Computed values

SrPdZnAs2 [I-4m2, tetragonal]
functional: HSE
computed band gap: 0.00 eV

MnRhCoSi [F-43m, cubic]
functional: TM
net magnetization: 1.25 μB/atom

HfTa2Te6 [C2/m, monoclinic]
functional: DFT-LDA
remark: doubtful: it includes the strain energy of another functional's geometry
enthalpy of formation: -0.47 eV/atom

Ti3VTe6 [R-3, rhombohedral]
functional: r²SCAN
enthalpy of formation: -0.82 eV/atom

CdI2 [R-3m, rhombohedral]
functional: optB88-vdW
computed band gap: 2.25 eV
experiment: CdI2 (phase not stated): band gap 3.48 eV

Mn6NiBi2 [P-62m], -3% biaxial strain in the (10-10) plane
functional: GGA-PBEsol
net magnetization: 0.03 μB/atom

In3Se [Imm2], on the lattice of In3Te
functional: HSEsol
density of states N(E) averaged over approximately E_F ± 0.2 eV: 0.265 states/eV per atom
avg. Fermi velocity v_F: 9.793 10⁵ m/s

Sr2BiNbO6 [C2/m], on the lattice of Ba2BiNbO6
functional: HSE
computed band gap: 3.15 eV

YRu4Si6 [I-42m, tetragonal]
functional: GGA-PBEsol
cell volume per atom: 15.9 Å³/atom

Co3Pt2Cu [C2/m]
functional: MACE-MPA-0 (machine-learned potential)
cell volume per atom: 13.0 Å³/atom

α-WCl6, shear strain of +2.25% between the [1-100] and [11-20] directions
functional: DFT-LDA
computed E_g (direct): 1.701 eV

Zr2TiSn2Se10 [P3m1, trigonal], -1.6% [1-100] uniaxial strain
functional: HSE06+D3
cell volume per atom: 25.3 Å³/atom

Mn2C [Pnnm, orthorhombic], +1.6% [010] uniaxial strain
functional: GGA-PBEsol
cell length a: 4.329 Å
cell parameter along the b axis: 4.686 Å
length of lattice vector c: 2.779 Å
ρ_calc: 7.181 g/cm3
average nearest-neighbour interatomic distance: 1.914 Å
shortest C–neighbor distance in the first coordination shell: 1.914 Å

NbPd2 [Immm], +1.2% biaxial strain in the (001) plane
functional: DFT-LDA
density of states N(E) averaged over approximately E_F ± 0.2 eV: 0.641 states/eV per atom
avg. Fermi velocity v_F: 5.250 10⁵ m/s

ErSBr [Pmmn]
functional: HSE06+D3(BJ)
highest spin magnetic moment among all atomic sites: 2.958 μ_B

MnAl [Pm-3m], +0.5% biaxial strain in the (110) plane
functional: GGA-PBEsol
cell volume per atom: 12.5 Å³/atom

Y2Pt3PdAl2 [P3m1]
functional: vdW-DF2
cell volume per atom: 20.4 Å³/atom

Al3GaS4Te2 [Cm, monoclinic]
functional: GGA-PBEsol
density of states N(E) averaged over approximately E_F ± 0.2 eV: 0.050 states/eV per atom

VZrS2Se2 [P-3m1], at 2 GPa
functional: LDA (VWN)
highest spin magnetic moment among all atomic sites: 0.797 μ_B

Ti5Pd [P4/mmm], +1.6% uniaxial strain along [001]
functional: r²SCAN
density of states N(E) averaged over approximately E_F ± 0.2 eV: 1.129 states/eV per atom
strain energy E_s: 1.052 meV atom⁻¹
longitudinal stress in uniaxial tension (+) or compression (−): 1.352 GPa

La9Ru2Sn3 [P-3m1]
functional: r²SCAN
density of states N(E) averaged over approximately E_F ± 0.4 eV: 0.777 states/eV per atom

NaAu3ZrSe2S2 [Cmm2, orthorhombic], constrained to the NaAg3ZrSe2S2 lattice
functional: r2SCAN0+SOC
R at 589 nm: 25.37 %
real refractive index (589 nm): 3.017
extinction coefficient at 589 nm: 0.186
real refractive index (193 nm): 1.893
extinction coefficient at 193 nm: 1.539

NiW [Pm-3m, cubic], constrained to the NiMn lattice
functional: GGA-PBEsol
computed band gap: 0.00 eV

Ti3Pd2PtGe2Si [Amm2, orthorhombic]
functional: MS-B86bl
density of states N(E) averaged over approximately E_F ± 0.2 eV: 0.499 states/eV per atom

Sc2CrNi9 [P4/mmm, tetragonal]
functional: PET-OMat-S (machine-learned potential)
bulk modulus: 157 GPa

beta-BeO, +1% (001) biaxial strain
functional: DFT-LDA
direction-averaged optical dielectric constant: 3.023
orientationally averaged refractive index in the long-wavelength limit: 1.739
signed birefringence (n_ε − n_ω): -0.019
experiment: unstrained BeO (P63mc): electronic permittivity 2.95 (square of refractive index), size of the birefringence 0.014 (single crystal); unstrained BeO (hexagonal, P63mc): refractive index 1.72 (at 589 nm)

Hf4InGa [Cmmm, orthorhombic], +2.4% [010] uniaxial strain
functional: PET-OMat-S (machine-learned potential)
cell volume per atom: 21.3 Å³/atom

Fe3CoPdNi [P3m1, trigonal]
functional: GGA-PBEsol
cell volume per atom: 11.7 Å³/atom

TiFeSi2 [Fm-3m]
functional: PBEsol+DMFT
max. long-lived d moment (PM state): 0.678 μ_B
maximum short-time (τ = 0) d-shell moment: 1.774 μ_B
mass enhancement factor: 1.726

Ba2ScBiN6 [P4/mmm], +1.6% uniaxial strain along [110]
functional: r2SCAN+SOC
cell volume per atom: 16.2 Å³/atom

RbSeO2F [P21/m, monoclinic]
functional: GGA-PBEsol
computed band gap: 3.30 eV

RuPt2Al4 [C2/m, monoclinic]
functional: SevenNet-0 (machine-learned potential)
remark: without LO-TO splitting
highest Γ-point phonon frequency: 329 1/cm